First-principles data

SbAs (space group R3m, No. 160), at the r2SCAN+rVV10 geometry; PBEsol-1/2; calculated least direct gap: 0.46 eV
cubic HgF₂; LDA; calculated least direct gap: 0.69 eV